- 4H-Ge, P63/mmc symmetry prior to optimization: WC (remark: doubtful: it includes the strain energy of another functional's geometry) energy relative to the diamond cubic phase 11.70 meV per atom